G₀W₀@r2SCAN (with r2SCAN's spin-orbit coupling added) predicts that CsIrTe₂ in R-3m has a computed G0W0+SOC direct band gap of 1.56 eV and a lowest direct bandgap relative to the fundamental bandgap (one-shot GW with spin-orbit interaction) of 0.16 eV.

G₀W₀@r2SCAN (with r2SCAN's spin-orbit coupling added) gives BiTaO4 in P2/c a computed G0W0+SOC direct band gap of 3.92 eV and a lowest direct bandgap relative to the fundamental bandgap (one-shot GW with spin-orbit interaction) of 0.34 eV.

G₀W₀@r2SCAN (with r2SCAN's spin-orbit coupling added) gives K₂HgTe in Fm-3m a computed G0W0+SOC direct band gap of 2.63 eV and a lowest direct bandgap relative to the fundamental bandgap (one-shot GW with spin-orbit interaction) of 0.00 eV.

G₀W₀@r2SCAN (with r2SCAN's spin-orbit coupling added) gives Mg4PoSe3 in Pmn21 a computed G0W0+SOC direct band gap of 3.40 eV and a lowest direct bandgap relative to the fundamental bandgap (one-shot GW with spin-orbit interaction) of 0.00 eV.

G₀W₀@r2SCAN (with r2SCAN's spin-orbit coupling added) gives Pb₃SiO₅ in P2₁ a computed G0W0+SOC direct band gap of 3.65 eV and a lowest direct bandgap relative to the fundamental bandgap (one-shot GW with spin-orbit interaction) of 0.08 eV.

G₀W₀@r2SCAN (with r2SCAN's spin-orbit coupling added) predicts that Sc₂GeS₄ in Ima2 has a computed G0W0+SOC direct band gap of 2.66 eV and a lowest direct bandgap relative to the fundamental bandgap (one-shot GW with spin-orbit interaction) of 0.56 eV.

G₀W₀@r2SCAN (with r2SCAN's spin-orbit coupling added) predicts that SrPbS2 in I41/amd has a computed G0W0+SOC direct band gap of 1.94 eV and a lowest direct bandgap relative to the fundamental bandgap (one-shot GW with spin-orbit interaction) of 0.00 eV.

G₀W₀@r2SCAN (with r2SCAN's spin-orbit coupling added) gives Bi3SbTe6 in P21/m a computed G0W0+SOC direct band gap of 0.64 eV and a lowest direct bandgap relative to the fundamental bandgap (one-shot GW with spin-orbit interaction) of 0.03 eV.

G₀W₀@r2SCAN (with r2SCAN's spin-orbit coupling added) gives Au₂TeBr₆ in R-3 a computed G0W0+SOC direct band gap of 2.30 eV and a lowest direct bandgap relative to the fundamental bandgap (one-shot GW with spin-orbit interaction) of 0.10 eV.

G₀W₀@r2SCAN gives orthorhombic BeSiN₂ a computed G0W0+SOC direct band gap of 7.59 eV and a lowest direct bandgap relative to the fundamental bandgap (one-shot GW with spin-orbit interaction) of 0.17 eV.

G₀W₀@r2SCAN (with r2SCAN's spin-orbit coupling added) gives AcBiO₂Te in I4mm a computed G0W0+SOC direct band gap of 1.22 eV and a lowest direct bandgap relative to the fundamental bandgap (one-shot GW with spin-orbit interaction) of 0.21 eV.

G₀W₀@r2SCAN (with r2SCAN's spin-orbit coupling added) predicts that HgCd₂Se₂S in Cmc2₁ has a computed G0W0+SOC direct band gap of 1.21 eV and a lowest direct bandgap relative to the fundamental bandgap (one-shot GW with spin-orbit interaction) of 0.00 eV.

G₀W₀@r2SCAN (with r2SCAN's spin-orbit coupling added) gives GaAl₂Se₃ in P-3c1 a computed G0W0+SOC direct band gap of 2.78 eV and a lowest direct bandgap relative to the fundamental bandgap (one-shot GW with spin-orbit interaction) of 0.18 eV.

G₀W₀@r2SCAN predicts that AlSi₂C₂N in Pmn2₁ has a computed G0W0+SOC direct band gap of 2.87 eV and a lowest direct bandgap relative to the fundamental bandgap (one-shot GW with spin-orbit interaction) of 0.10 eV.

G₀W₀@r2SCAN (with r2SCAN's spin-orbit coupling added) predicts that Cd₃Sn₂TeI₄Br₄ in P-3m1 has a computed G0W0+SOC direct band gap of 1.26 eV and a lowest direct bandgap relative to the fundamental bandgap (one-shot GW with spin-orbit interaction) of 0.00 eV.

G₀W₀@r2SCAN (with r2SCAN's spin-orbit coupling added) gives Sr2AuAs in Fm-3m a computed G0W0+SOC direct band gap of 0.90 eV and a lowest direct bandgap relative to the fundamental bandgap (one-shot GW with spin-orbit interaction) of 0.00 eV.

G₀W₀@r2SCAN (with r2SCAN's spin-orbit coupling added) gives InBO₃ in C2/c a computed G0W0+SOC direct band gap of 5.22 eV and a lowest direct bandgap relative to the fundamental bandgap (one-shot GW with spin-orbit interaction) of 0.09 eV.

G₀W₀@r2SCAN (with r2SCAN's spin-orbit coupling added) gives LiGa₂SbSe₂ in P6₃mc a computed G0W0+SOC direct band gap of 2.16 eV and a lowest direct bandgap relative to the fundamental bandgap (one-shot GW with spin-orbit interaction) of 0.00 eV.

G₀W₀@r2SCAN (with r2SCAN's spin-orbit coupling added) gives AsON in I2₁2₁2₁ a computed G0W0+SOC direct band gap of 5.45 eV and a lowest direct bandgap relative to the fundamental bandgap (one-shot GW with spin-orbit interaction) of 0.88 eV.

G₀W₀@r2SCAN (with r2SCAN's spin-orbit coupling added) predicts that BaPdS₂ in Cmcm has a computed G0W0+SOC direct band gap of 1.07 eV and a lowest direct bandgap relative to the fundamental bandgap (one-shot GW with spin-orbit interaction) of 0.00 eV.

G₀W₀@r2SCAN (with r2SCAN's spin-orbit coupling added) predicts that ZnCN2 in I-42d has a computed G0W0+SOC direct band gap of 6.06 eV and a lowest direct bandgap relative to the fundamental bandgap (one-shot GW with spin-orbit interaction) of 0.43 eV.

G₀W₀@r2SCAN (with r2SCAN's spin-orbit coupling added) predicts that Be₃B₇N₇Te₃ in P1 has a computed G0W0+SOC direct band gap of 2.30 eV and a lowest direct bandgap relative to the fundamental bandgap (one-shot GW with spin-orbit interaction) of 0.00 eV.

G₀W₀@r2SCAN (with r2SCAN's spin-orbit coupling added) predicts that Na₈HgTe₄ in P4/mmm has a computed G0W0+SOC direct band gap of 2.25 eV and a lowest direct bandgap relative to the fundamental bandgap (one-shot GW with spin-orbit interaction) of 0.00 eV.

G₀W₀@r2SCAN (with r2SCAN's spin-orbit coupling added) predicts that SnSe₅ in C2/m has a computed G0W0+SOC direct band gap of 1.35 eV and a lowest direct bandgap relative to the fundamental bandgap (one-shot GW with spin-orbit interaction) of 0.55 eV.

G₀W₀@r2SCAN (with r2SCAN's spin-orbit coupling added) gives bixbyite In₂O₃ a computed G0W0+SOC direct band gap of 2.85 eV and a lowest direct bandgap relative to the fundamental bandgap (one-shot GW with spin-orbit interaction) of 0.00 eV.

G₀W₀@r2SCAN (with r2SCAN's spin-orbit coupling added) predicts that LiHg2InS4 in I-4 has a computed G0W0+SOC direct band gap of 2.05 eV and a lowest direct bandgap relative to the fundamental bandgap (one-shot GW with spin-orbit interaction) of 0.00 eV.

G₀W₀@r2SCAN (with r2SCAN's spin-orbit coupling added) predicts that alpha-ZrW₂O₈ has a computed G0W0+SOC direct band gap of 6.06 eV and a lowest direct bandgap relative to the fundamental bandgap (one-shot GW with spin-orbit interaction) of 0.09 eV.

G₀W₀@r2SCAN (with r2SCAN's spin-orbit coupling added) gives Bi2O3 in P-421c a computed G0W0+SOC direct band gap of 2.77 eV and a lowest direct bandgap relative to the fundamental bandgap (one-shot GW with spin-orbit interaction) of 0.00 eV.

G₀W₀@r2SCAN (with r2SCAN's spin-orbit coupling added) predicts that AgGa(CO3)2 in R-3 has a computed G0W0+SOC direct band gap of 5.87 eV and a lowest direct bandgap relative to the fundamental bandgap (one-shot GW with spin-orbit interaction) of 0.02 eV.

G₀W₀@r2SCAN (with r2SCAN's spin-orbit coupling added) predicts that LiAl₅Te₄ in I-4 has a computed G0W0+SOC direct band gap of 2.24 eV and a lowest direct bandgap relative to the fundamental bandgap (one-shot GW with spin-orbit interaction) of 0.12 eV.

G₀W₀@r2SCAN (with r2SCAN's spin-orbit coupling added) predicts that Mg₂HgCdSe₄ in I-42m has a computed G0W0+SOC direct band gap of 2.28 eV and a lowest direct bandgap relative to the fundamental bandgap (one-shot GW with spin-orbit interaction) of 0.00 eV.

G₀W₀@r2SCAN (with r2SCAN's spin-orbit coupling added) predicts that CdZn₂BeTe₄ in P-42m has a computed G0W0+SOC direct band gap of 2.45 eV and a lowest direct bandgap relative to the fundamental bandgap (one-shot GW with spin-orbit interaction) of 0.00 eV.